Computed values

Within PET-OMat-S (machine-learned potential), CsAcSeTe (space group R3m) is found to have a formation energy of -1.65 eV per atom.
Within r2SCAN, Pb₆SnSe₇ (space group R-3m) (remark: doubtful) is found to have a hole effective mass mh* harmonically averaged over directions of 0.122 m₀.